How well do first-principles methods describe tau-Hf2Co21B6?

Lattice constant a: lab: 10.574 Å (Cr23C6 type (tau)) | calculated: PBE 10.54 Å